Within r2SCAN+SOC, holes in GaNbO4 in C2/m, no. 12 is found to have a Seebeck coefficient at 900 K (doping 1e+18 per cm³) of 849 μV/K, a Seebeck coefficient at 900 K (doping 1e+19 per cm³) of 651 μV/K, a Seebeck coefficient at 900 K (doping 1e+20 per cm³) of 452 μV/K and a Seebeck coefficient at 900 K (doping 1e+21 per cm³) of 255 μV/K.